DFT results

| compound | symmetry | theory | ΔH_f [eV/atom] |
|---|---|---|---|
| Y4Pt3Sb4 | P-43m | PBE | -1.18 |